Relaxed structures from a DFT study of Ge on Si's site near the interface of amorphous SiO2 on amorphous InGaZnO4

They can include metastable forms and reference structures, such as a clean host or a free molecule. Learned potentials proposed many of the starting structures, and made any amorphous part.

A periodic cell (Ga20GeIn20O150Si34Zn20), relaxed in HSE06:
245
Lattice="11 0 0 0 11 0 0 0 26.3236" pbc="T T T"
O 4.827 10.249 0.035
Si 9.338 10.06 0.101
O 7.653 9.921 0.202
O 9.771 0.533 0.424
O 6.752 1.863 0.395
O 1.547 7.485 0.521
Zn 8.876 2.148 0.557
O 4.663 3.683 0.567
Zn 0.412 5.797 0.607
Ga 6.323 0.127 0.739
O 2.126 2.535 0.817
O 2.212 10.499 0.817
In 5.361 5.754 0.888
O 9.503 6.06 0.971
O 6.608 7.426 1.102
O 10.013 9.018 1.172
In 8.574 7.604 1.851
Ga 0.916 8.674 1.947
Zn 2.972 3.882 2.05
In 1.923 0.99 2.237
O 9.067 3.199 2.167
O 1.028 4.737 2.218
O 6.059 10.769 2.497
O 4.314 5.376 2.672
Zn 4.624 9.37 2.747
O 2.72 8.442 2.849
Ga 10.691 3.583 2.881
O 10.973 7.455 3.108
O 0.76 10.232 3.12
O 6 2.809 3.203
O 0.447 1.987 3.342
Zn 7.864 2.463 3.443
O 3.522 10.912 3.385
O 3.131 2.515 3.481
O 8.155 8.534 3.645
Ga 5.551 4.481 3.803
Zn 3.661 6.969 3.761
O 7.008 5.587 3.932
Zn 0.786 5.881 3.944
Zn 7.415 10.286 3.876
In 5.04 1.184 4.045
Ga 2.241 9.822 4.173
O 8.555 0.829 4.251
O 5.137 8.191 4.283
O 10.346 4.492 4.517
In 10.636 0.601 4.67
In 9.937 8.143 4.775
Zn 6.835 7.374 4.859
O 2.421 6.109 4.95
Ga 2.554 2.176 5.207
O 6.169 10.868 5.289
O 1.732 0.533 5.415
In 8.401 4.921 5.387
O 4.757 4.551 5.465
O 7.288 3.15 5.614
O 2.63 8.988 5.725
O 10.537 9.816 5.715
O 8.581 6.936 5.823
O 4.251 1.854 5.929
Zn 5.058 9.296 5.999
O 0.184 6.992 6.103
O 10.104 1.84 6.325
O 1.863 3.54 6.282
Ga 3.152 4.958 6.305
In 7.928 1.245 6.373
Zn 10.864 3.634 6.352
Ga 1.885 7.507 6.532
Ga 5.646 3.51 6.758
O 6.235 7.944 6.983
O 9.444 4.775 7.294
In 2.006 10.466 7.271
O 2.992 6.363 7.462
Ga 10.013 6.61 7.514
O 8.183 10.507 7.465
O 6.126 1.824 7.624
Zn 10.046 9.808 7.597
O 4.244 10.138 7.585
Ga 4.5 0.959 7.673
O 6.585 4.901 7.692
O 3.991 3.876 7.909
Ga 7.53 8.847 7.909
O 2.736 1.248 8.193
O 1.577 8.603 8.186
O 9.218 8.11 8.257
Zn 10.355 1.637 8.358
Zn 5.704 6.62 8.407
O 8.482 2.222 8.461
Ga 2.385 3.009 8.465
O 0.313 10.963 8.457
Ga 7.962 4.023 8.614
O 0.551 3.241 8.752
O 0.366 6.147 8.786
Ga 6.801 1.484 9.416
In 2.291 6.96 9.411
O 4.351 7.635 9.511
O 6.851 9.123 9.615
O 5.021 0.707 9.694
Ga 10.781 4.669 9.667
In 4.753 9.612 9.737
Zn 4.821 4.079 9.834
O 6.617 3.303 9.94
O 8.949 4.885 9.935
Zn 0.913 9.639 10.001
O 3.111 3.011 10.259
O 6.302 6.137 10.437
O 3.499 5.552 10.576
O 7.658 0.723 10.848
O 2.851 10.117 10.757
In 8.342 9.698 10.919
O 10.301 10.349 10.869
In 3.15 1.115 11.013
O 1.387 7.989 11.097
Ga 7.938 5.835 11.224
O 0.538 4.966 11.328
Ga 4.786 6.73 11.322
O 9.773 2.498 11.45
Zn 2.371 4.279 11.533
O 8.984 7.269 11.681
In 7.747 2.652 11.823
Ga 10.591 0.891 11.872
O 1.289 1.58 12.006
O 4.756 8.486 12.064
O 5.731 2.502 12.366
In 0.132 6.903 12.352
Zn 10.574 3.832 12.621
O 7.607 4.629 12.579
In 2.701 8.91 12.735
O 7.578 9.486 12.832
O 3.62 1.137 13.078
O 4.58 5.71 13.078
O 9.938 0.037 13.437
O 2.203 6.857 13.388
O 2.472 4.171 13.465
Zn 8.515 7.896 13.539
Ga 5.762 9.196 13.532
Si 5.13 1.542 13.553
O 10.245 5.492 13.649
O 5.94 0.135 13.676
O 10.408 8.377 13.707
Zn 7.918 0.198 13.791
O 1.377 10.117 13.765
In 5.972 4.226 13.896
Si 3.133 5.623 13.9
In 1.926 2.065 14.008
O 8.246 2.098 14.019
O 10.878 2.688 14.153
Si 10.846 9.864 14.16
O 6.665 7.766 14.413
O 4.095 9.227 14.516
O 5.129 2.547 14.788
Si 9.489 2.548 14.982
Si 9.772 5.453 15.192
O 8.667 6.64 15.413
O 9.115 4.024 15.547
O 6.371 5.307 15.526
O 3.435 5.644 15.487
Si 7.021 6.731 15.625
O 10.375 10.013 15.722
O 2.116 2.002 15.979
O 0.054 5.704 16.122
Si 4.074 9.696 16.081
O 9.75 1.544 16.215
O 5.394 10.602 16.291
O 2.764 10.514 16.517
O 7.907 10.792 16.453
Si 9.517 0.009 16.654
Si 3.602 5.13 17.017
Si 2.482 0.996 17.148
O 4.391 3.747 17.082
O 6.678 7.397 17.052
O 4.248 8.455 17.082
Si 6.527 0.201 17.245
O 6.316 1.796 17.405
O 2.101 4.986 17.63
Si 0.586 5.543 17.622
Si 4.964 2.533 17.948
Si 5.284 7.505 17.868
O 3.794 1.421 18.015
O 4.471 6.122 17.964
O 1.281 0.911 18.225
O 9.923 10.771 18.186
O 0.557 7.031 18.264
O 10.593 4.579 18.468
O 6.51 10.544 18.722
Si 10.923 0.721 19.044
O 10.098 2.094 19.256
O 5.751 8.097 19.31
O 5.358 3.092 19.423
O 2.59 8.172 19.557
Si 10.341 3.605 19.73
Si 1.162 7.422 19.693
Si 5.887 9.621 19.883
O 4.359 10.005 20.282
O 3.125 4.005 20.433
O 0.251 0.057 20.469
O 1.391 6.065 20.526
O 0.175 8.419 20.493
O 0.647 3.565 20.664
Si 4.706 3.859 20.667
O 9.098 4.123 20.651
O 5.259 5.375 20.844
Si 3.335 8.881 20.813
Si 1.782 4.607 21.063
O 6.731 9.776 21.24
Si 0.613 9.748 21.323
O 4.063 7.711 21.675
O 2.192 9.632 21.672
O 4.967 3.029 22.028
Si 5.018 6.457 22.018
Si 8.808 3.984 22.235
O 6.484 6.998 22.374
O 7.541 3.035 22.5
O 1.914 4.758 22.658
O 10.846 9.813 22.72
O 6.09 0.831 22.838
O 8.909 8.042 22.841
Si 6.77 10.365 22.764
Si 6.119 2.426 22.978
O 10.143 3.465 22.971
O 8.516 5.424 22.965
O 8.35 10.604 23.081
Si 7.846 6.893 23.189
O 4.356 5.662 23.286
Si 9.448 9.474 23.404
Si 2.905 5.172 23.844
O 6.119 9.372 23.834
O 5.805 2.858 24.51
Si 10.548 3.466 24.54
O 2.302 6.457 24.633
O 0.691 2.345 24.743
O 3.026 3.869 24.794
O 7.558 6.906 24.795
O 9.708 9.414 24.987
O 3.14 0.896 25.072
O 2.853 9.104 25.091
O 10.883 4.937 25.172
O 9.118 3.189 25.294
Ge 2.293 2.406 25.417
In 8.681 5.272 25.621
In 6.164 8.435 25.617
Si 2.731 7.594 25.697
Si 3.23 10.479 25.896
Si 5.969 3.176 26.084
O 4.274 7.233 26.159
O 6.87 4.533 26.309

A periodic cell (Ga20GeIn20O150Si34Zn20), relaxed in HSE06:
245
Lattice="11 0 0 0 11 0 0 0 26.3236" pbc="T T T"
O 6.544 4.42 0.044
Si 9.416 9.987 0.088
O 4.526 2.636 0.151
O 7.744 9.897 0.232
O 9.973 0.433 0.341
O 7.007 1.796 0.351
Zn 9.079 2.041 0.488
O 1.485 7.57 0.534
Zn 0.301 5.896 0.639
Ga 6.393 0.119 0.71
In 5.269 5.875 0.825
O 2.105 2.712 1.015
O 6.593 7.441 1.007
O 9.358 5.993 1.052
O 2.954 10.679 1.087
O 10.012 8.953 1.21
In 8.496 7.601 1.867
O 9.052 3.142 2.093
Ga 0.786 8.623 2.053
In 1.974 1.085 2.298
O 0.852 4.858 2.309
Zn 2.663 4.049 2.35
O 5.881 10.772 2.417
O 4.236 5.318 2.534
Zn 4.235 9.603 2.503
Ga 10.588 3.611 2.912
O 2.558 8.486 2.913
O 0.721 10.324 3.042
O 5.92 2.813 3.134
O 10.825 7.463 3.191
Zn 7.776 2.421 3.278
O 0.429 2.055 3.4
O 3.087 2.605 3.618
O 8.03 8.554 3.626
O 3.413 10.985 3.656
Ga 5.451 4.475 3.755
Zn 3.577 7.069 3.827
Zn 7.239 10.284 3.801
O 6.895 5.59 3.887
In 4.979 1.249 4.096
Zn 0.606 5.912 4.09
O 8.451 0.817 4.151
O 5.034 8.256 4.261
Ga 2.07 9.883 4.266
In 10.519 0.633 4.624
O 10.19 4.478 4.555
Zn 6.692 7.379 4.809
In 9.752 8.156 4.826
O 2.357 6.054 4.887
Ga 2.46 2.158 5.291
O 6.123 10.922 5.291
O 4.676 4.563 5.433
In 8.24 4.91 5.405
O 1.582 0.549 5.502
O 7.143 3.135 5.601
O 10.483 9.823 5.658
O 8.416 6.927 5.808
O 2.493 8.977 5.763
O 4.174 1.874 5.997
Zn 4.978 9.322 5.968
O 0.078 6.963 6.098
In 7.808 1.229 6.322
O 9.965 1.826 6.303
O 1.763 3.543 6.342
Ga 3.069 4.964 6.282
Zn 10.744 3.613 6.358
Ga 1.749 7.527 6.593
Ga 5.541 3.501 6.749
O 6.143 7.976 6.997
O 9.341 4.776 7.292
In 1.947 10.466 7.329
O 2.877 6.362 7.444
O 8.128 10.497 7.414
O 6.059 1.82 7.644
Ga 9.943 6.575 7.551
Zn 9.985 9.822 7.552
O 4.17 10.14 7.581
Ga 4.436 0.956 7.72
O 6.51 4.902 7.671
O 3.914 3.898 7.901
Ga 7.466 8.854 7.899
O 2.669 1.249 8.242
O 9.163 8.111 8.214
O 1.48 8.594 8.227
Zn 10.255 1.623 8.352
Ga 2.3 3.021 8.449
Zn 5.662 6.62 8.392
O 8.407 2.233 8.469
O 0.226 10.958 8.462
Ga 7.884 4.03 8.615
O 0.463 3.216 8.764
O 0.306 6.122 8.796
Ga 6.745 1.509 9.418
In 2.244 6.941 9.427
O 4.301 7.624 9.494
O 6.821 9.153 9.616
O 4.968 0.698 9.71
Ga 10.723 4.643 9.692
Zn 4.751 4.072 9.819
In 4.714 9.598 9.751
O 6.549 3.326 9.942
O 8.895 4.883 9.932
Zn 0.84 9.624 10.021
O 3.046 3.018 10.244
O 6.296 6.178 10.429
O 3.468 5.548 10.58
O 2.798 10.111 10.745
O 7.613 0.753 10.841
In 8.295 9.753 10.927
O 10.262 10.367 10.902
In 3.088 1.115 10.992
O 1.352 7.981 11.1
Ga 7.914 5.842 11.232
O 0.504 4.965 11.335
Ga 4.768 6.727 11.309
O 9.751 2.508 11.472
Zn 2.333 4.27 11.537
O 8.987 7.249 11.7
In 7.729 2.654 11.834
Ga 10.568 0.904 11.91
O 1.263 1.598 12.024
O 4.749 8.503 12.025
O 5.713 2.513 12.356
In 0.116 6.902 12.371
Zn 10.555 3.84 12.648
O 7.598 4.629 12.583
In 2.691 8.915 12.716
O 7.584 9.508 12.85
O 3.599 1.129 13.051
O 4.577 5.714 13.052
O 2.204 6.863 13.374
O 9.927 0.046 13.477
Si 5.107 1.536 13.526
O 2.47 4.174 13.465
Zn 8.519 7.909 13.533
Ga 5.763 9.196 13.503
O 5.93 0.141 13.655
O 10.289 5.494 13.698
O 10.411 8.389 13.727
O 1.38 10.133 13.742
Zn 7.906 0.2 13.901
In 5.951 4.215 13.887
Si 3.134 5.629 13.879
In 1.928 2.065 14.027
O 8.242 2.116 14.055
O 10.878 2.692 14.167
Si 10.859 9.876 14.171
O 6.655 7.736 14.36
O 4.097 9.218 14.481
O 5.089 2.534 14.766
Si 9.494 2.568 15.008
Si 9.795 5.473 15.234
O 8.673 6.654 15.403
O 6.391 5.289 15.506
O 3.462 5.656 15.459
O 9.139 4.043 15.584
Si 7.025 6.722 15.585
O 10.457 10.039 15.749
O 2.08 1.986 16.006
Si 4.091 9.676 16.048
O 9.776 1.573 16.245
O 0.048 5.748 16.197
O 5.441 10.543 16.249
O 7.959 10.798 16.347
O 2.806 10.521 16.491
Si 9.564 0.03 16.651
O 4.449 3.732 17.003
Si 3.645 5.105 16.973
O 6.675 7.405 16.997
O 4.234 8.425 17.038
Si 6.577 0.178 17.172
Si 2.503 0.981 17.16
O 6.347 1.766 17.329
O 2.156 4.904 17.581
Si 0.66 5.5 17.657
Si 5.285 7.491 17.823
Si 5.015 2.53 17.888
O 4.494 6.098 17.932
O 3.83 1.434 17.994
O 9.912 10.793 18.196
O 1.333 0.819 18.268
O 0.716 6.951 18.367
O 10.704 4.512 18.506
O 6.628 10.514 18.638
Si 10.969 0.652 19.09
O 5.778 8.088 19.248
O 5.459 3.141 19.325
O 10.229 2.058 19.372
O 2.745 8.196 19.565
Si 10.498 3.578 19.802
Si 1.39 7.332 19.767
Si 6.004 9.602 19.805
O 4.51 10.067 20.248
O 0.247 10.899 20.48
O 3.269 3.746 20.601
Si 4.868 3.836 20.642
O 1.773 5.989 20.567
O 0.378 8.259 20.616
O 0.799 3.568 20.739
O 9.293 4.15 20.733
O 5.197 5.418 20.786
Si 3.484 8.952 20.799
O 6.925 9.686 21.113
Si 1.993 4.519 21.182
Si 0.739 9.655 21.369
O 2.334 9.698 21.649
O 4.244 7.82 21.675
O 5.41 3.056 21.935
Si 5.124 6.506 21.976
O 6.658 6.904 22.232
Si 9.05 3.899 22.312
O 7.969 2.723 22.466
Si 6.952 10.242 22.645
O 6.271 0.708 22.713
O 2.131 4.722 22.78
O 0.009 9.657 22.79
Si 6.468 2.292 22.859
O 9.058 7.852 22.892
O 8.523 10.444 23.008
O 10.423 3.565 23.072
O 8.492 5.24 23.067
Si 7.917 6.761 23.192
O 4.486 5.818 23.313
Si 9.584 9.304 23.413
O 6.287 9.215 23.668
Si 3.033 5.397 23.928
O 6.187 2.766 24.372
O 2.326 6.751 24.494
Si 10.815 3.676 24.65
O 7.511 6.793 24.78
O 1.104 2.784 24.927
O 9.752 9.263 25.01
O 3.053 1.003 25.081
O 3.253 4.358 25.155
O 10.857 5.213 25.198
O 2.779 9.306 25.21
O 9.359 3.255 25.371
In 6.235 8.473 25.527
Ge 2.759 2.675 25.695
In 8.552 5.17 25.705
Si 2.663 7.764 25.707
Si 3.435 10.652 25.868
Si 6.002 2.904 25.957
O 5.076 10.342 25.982
O 4.199 7.38 26.196

A periodic cell (Ga20GeIn20O150Si34Zn20, charge -1, net moment 1 μB), relaxed in HSE06:
245
Lattice="11 0 0 0 11 0 0 0 26.3236" pbc="T T T"
O 4.832 10.268 0.007
Si 9.332 10.051 0.098
O 7.648 9.935 0.183
O 9.78 0.527 0.386
O 6.759 1.868 0.381
Zn 8.883 2.14 0.549
O 1.54 7.496 0.509
O 4.654 3.674 0.557
Zn 0.421 5.799 0.606
Ga 6.32 0.136 0.738
O 2.109 2.547 0.812
O 2.223 10.525 0.805
In 5.354 5.76 0.9
O 9.518 6.053 0.982
O 6.623 7.421 1.094
O 9.998 9.016 1.177
In 8.582 7.581 1.893
Ga 0.897 8.667 1.959
O 9.067 3.203 2.147
Zn 2.96 3.892 2.056
In 1.922 0.996 2.238
O 1.029 4.746 2.216
O 6.056 10.777 2.492
O 4.297 5.376 2.673
Zn 4.622 9.371 2.748
O 2.691 8.442 2.848
Ga 10.687 3.59 2.874
O 10.944 7.454 3.114
O 0.75 10.239 3.115
O 5.998 2.824 3.196
O 0.441 1.993 3.336
Zn 7.862 2.468 3.429
O 3.519 10.911 3.383
O 3.127 2.516 3.477
O 8.143 8.534 3.675
Ga 5.549 4.495 3.804
Zn 3.65 6.974 3.756
O 7.006 5.606 3.931
Zn 7.407 10.291 3.878
In 5.036 1.196 4.04
Zn 0.776 5.886 3.95
O 8.551 0.835 4.24
Ga 2.232 9.826 4.171
O 5.122 8.196 4.279
O 10.344 4.494 4.514
In 10.628 0.605 4.667
In 9.928 8.152 4.799
Zn 6.822 7.38 4.881
O 2.412 6.119 4.955
Ga 2.546 2.186 5.203
O 6.162 10.88 5.292
O 1.727 0.541 5.411
In 8.4 4.922 5.383
O 4.752 4.561 5.467
O 7.274 3.156 5.623
O 2.626 8.996 5.727
O 10.558 9.822 5.732
O 4.242 1.863 5.929
O 8.583 6.934 5.861
Zn 5.042 9.305 5.988
O 0.181 6.994 6.116
O 10.094 1.841 6.326
O 1.856 3.544 6.288
Zn 10.855 3.635 6.346
Ga 3.145 4.963 6.304
In 7.912 1.242 6.364
Ga 1.883 7.512 6.533
Ga 5.642 3.513 6.756
O 6.22 7.944 6.971
O 9.436 4.768 7.309
In 1.987 10.474 7.266
O 2.991 6.367 7.466
Ga 9.994 6.614 7.517
O 8.173 10.507 7.468
O 6.116 1.824 7.631
Zn 10.034 9.815 7.606
O 4.237 10.143 7.585
Ga 4.489 0.965 7.664
O 6.571 4.901 7.71
O 3.984 3.878 7.915
Ga 7.52 8.842 7.897
O 2.73 1.247 8.204
O 1.582 8.608 8.199
O 9.209 8.118 8.282
Zn 10.347 1.642 8.354
Zn 5.686 6.617 8.393
O 8.472 2.217 8.471
Ga 2.379 3.011 8.467
O 0.305 10.968 8.47
Ga 7.963 4.022 8.608
O 0.547 3.237 8.765
O 0.351 6.156 8.8
Ga 6.798 1.479 9.415
In 2.285 6.953 9.413
O 4.348 7.629 9.518
O 6.835 9.12 9.603
O 5.016 0.708 9.707
Ga 10.776 4.669 9.667
In 4.741 9.613 9.713
Zn 4.819 4.081 9.823
O 6.614 3.299 9.951
O 8.944 4.864 9.955
Zn 0.916 9.632 9.992
O 3.11 3.011 10.266
O 6.305 6.138 10.452
O 3.497 5.551 10.589
O 2.852 10.111 10.769
O 7.657 0.721 10.858
In 8.342 9.691 10.882
O 10.306 10.33 10.882
In 3.159 1.111 11.008
O 1.387 7.984 11.108
Ga 7.938 5.831 11.229
O 0.536 4.96 11.335
Ga 4.786 6.731 11.32
O 9.777 2.485 11.463
Zn 2.37 4.275 11.536
O 8.994 7.256 11.686
In 7.749 2.666 11.804
Ga 10.598 0.877 11.867
O 1.294 1.568 12.015
O 4.753 8.475 12.081
O 5.742 2.502 12.384
In 0.129 6.894 12.351
Zn 10.577 3.822 12.624
O 7.613 4.629 12.594
In 2.699 8.904 12.724
O 7.572 9.481 12.802
O 3.628 1.134 13.084
O 4.58 5.704 13.092
O 9.949 0.032 13.445
O 2.2 6.851 13.401
O 2.472 4.165 13.474
Zn 8.515 7.905 13.524
Ga 5.766 9.194 13.528
Si 5.136 1.538 13.564
O 5.947 0.131 13.688
Zn 7.926 0.205 13.716
O 10.245 5.482 13.656
O 10.407 8.368 13.718
O 1.384 10.102 13.785
In 5.972 4.221 13.897
Si 3.132 5.619 13.905
In 1.931 2.059 14.007
O 8.251 2.093 14.022
O 10.885 2.685 14.167
Si 10.85 9.855 14.167
O 6.69 7.778 14.426
O 4.105 9.223 14.526
O 5.131 2.541 14.802
Si 9.491 2.537 14.985
Si 9.775 5.44 15.196
O 8.678 6.627 15.437
O 6.368 5.313 15.525
O 3.431 5.645 15.496
O 9.119 4.012 15.559
Si 7.034 6.73 15.63
O 10.377 10.002 15.73
O 2.12 1.995 15.983
O 0.066 5.689 16.119
Si 4.083 9.694 16.084
O 9.751 1.534 16.222
O 5.396 10.607 16.304
O 2.771 10.507 16.527
O 7.913 10.778 16.486
Si 9.52 -0.001 16.659
Si 3.607 5.133 17.022
O 4.396 3.749 17.087
O 6.688 7.391 17.06
O 4.258 8.455 17.09
Si 2.492 0.991 17.15
Si 6.532 0.202 17.255
O 6.327 1.799 17.412
O 2.109 4.988 17.643
Si 0.591 5.538 17.621
Si 4.972 2.534 17.948
Si 5.293 7.503 17.872
O 3.804 1.421 18.016
O 4.477 6.122 17.971
O 1.299 0.906 18.238
O 9.942 10.76 18.19
O 0.552 7.03 18.259
O 10.598 4.574 18.466
O 6.503 10.553 18.736
Si 10.936 0.713 19.045
O 10.11 2.086 19.25
O 5.758 8.097 19.315
O 5.362 3.093 19.424
O 2.585 8.174 19.552
Si 10.347 3.597 19.725
Si 1.158 7.422 19.688
Si 5.886 9.621 19.89
O 4.356 10 20.287
O 3.128 4.009 20.432
O 0.256 0.056 20.476
O 1.388 6.064 20.517
O 0.172 8.419 20.488
O 9.096 4.106 20.635
O 0.652 3.564 20.661
Si 4.708 3.857 20.669
O 5.266 5.371 20.844
Si 3.332 8.875 20.812
Si 1.784 4.61 21.062
O 6.733 9.778 21.243
Si 0.611 9.743 21.327
O 4.057 7.7 21.666
O 2.19 9.623 21.674
O 4.966 3.02 22.024
Si 5.019 6.454 22.018
Si 8.804 3.981 22.221
O 6.481 7.006 22.369
O 7.54 3.027 22.486
O 1.913 4.77 22.652
O 10.845 9.806 22.723
O 6.092 0.828 22.84
O 8.907 8.041 22.823
Si 6.773 10.363 22.77
O 8.508 5.428 22.917
Si 6.12 2.424 22.979
O 10.139 3.469 22.959
O 8.355 10.602 23.081
Si 7.847 6.889 23.18
O 4.356 5.658 23.28
Si 9.445 9.465 23.407
Si 2.9 5.186 23.845
O 6.125 9.362 23.829
O 5.806 2.866 24.502
Si 10.547 3.476 24.531
O 2.303 6.482 24.613
O 0.693 2.358 24.721
O 3.018 3.885 24.792
O 7.57 6.896 24.782
O 9.7 9.389 24.986
O 3.14 0.913 25.052
O 2.85 9.12 25.082
O 10.884 4.947 25.157
O 9.119 3.194 25.285
Ge 2.289 2.417 25.417
In 8.679 5.274 25.647
In 6.172 8.437 25.625
Si 2.729 7.611 25.693
Si 3.235 10.498 25.885
Si 5.965 3.179 26.083
O 4.27 7.243 26.153
O 6.86 4.538 26.302
